Calculated properties

BaMgAsF (space group P4/nmm), F-on-As antisite (FAs) / DD-RSH-CAM (remark: further charges may be stable) / (+2/+1) thermodynamic transition level above the valence band edge 1.24 eV / (+2/+1) thermodynamic transition level below the conduction band edge 1.39 eV / (+1/0) thermodynamic transition level above the valence band edge 1.74 eV / donor ionization energy (+1/0) 0.90 eV
tetragonal BiOCl, Bi vacancy (VBi) / HSE / (+1/-3) thermodynamic transition level above the valence band edge 1.23 eV / (+1/-3) thermodynamic transition level below the conduction band edge 2.35 eV
Mg2GaSbN4 (space group Pmn2_1), Mg vacancy (VMg) / r2SCAN with HSE06 band edges (remark: further charges may be stable) / (-1/-2) thermodynamic transition level above the valence band edge 1.92 eV / (-1/-2) thermodynamic transition level below the conduction band edge 0.72 eV
orpiment (As2S3) (space group P21/c), Mg on As's site, site 4e at 0.1 0.31 0.23 / HSE / (+3/+1) thermodynamic transition level above the valence band edge 0.31 eV / (+3/+1) thermodynamic transition level below the conduction band edge 2.41 eV / (+1/-1) thermodynamic transition level above the valence band edge 1.09 eV / (+1/-1) thermodynamic transition level below the conduction band edge 1.63 eV
spinel Ge3N4, Ge vacancy (VGe), 16d site (0.5, 0.5, 0.5) / r2SCAN with HSE06 band edges / (-3/-4) thermodynamic transition level above the valence band edge 2.29 eV / (-3/-4) thermodynamic transition level below the conduction band edge 1.15 eV
α-quartz SiO2 (space group P3_221), complex formed by a substitutional S impurity at the O site and a substitutional Ge impurity at the Si site (SO–GeSi) / r²SCAN (remark: the host may rearrange around Ge_Si–S_O(-2)) / (-1/-2) thermodynamic transition level above the valence band edge 6.01 eV
2H-SnS2 (space group P-3m1), substitutional O impurity at the S site (OS) / r2SCAN+rVV10 with HSE06 band edges (remark: further charges may be stable) / (+2/0) thermodynamic transition level above the valence band edge 0.06 eV / (+2/0) thermodynamic transition level below the conduction band edge 2.26 eV
NaCl-type SrSe, substitutional La impurity at the Sr site (LaSr) / HSE (remark: further charges may be stable) / (+1/0) thermodynamic transition level above the valence band edge 3.02 eV / donor ionization energy (+1/0) 0.05 eV
SrAgP (space group P6_3/mmc), substitutional S impurity at the P site (SP) / HSE / (+1/0) thermodynamic transition level above the valence band edge 0.89 eV / donor ionization energy (+1/0) 0.00 eV
gamma-GaSe, substitutional Cl impurity at the Se site (ClSe), Wyckoff position 3a (0, 0, 0.48) / HSE / (+1/-1) thermodynamic transition level above the valence band edge 1.25 eV / (+1/-1) thermodynamic transition level below the conduction band edge 0.58 eV
HgGa4Sb4Te (space group R3m), Hg vacancy / r2SCAN+rVV10 with HSE06 band edges / acceptor ionization energy (0/-1) 0.02 eV / (0/-1) thermodynamic transition level below the conduction band edge 0.55 eV / (-1/-2) thermodynamic transition level above the valence band edge 0.08 eV / (-1/-2) thermodynamic transition level below the conduction band edge 0.49 eV
cubic Ag2O (space group Pn-3m), Sr on Ag's site / r2SCAN with HSE06 band edges (remark: further charges may be stable) / (+1/0) thermodynamic transition level above the valence band edge 0.99 eV / donor ionization energy (+1/0) 0.15 eV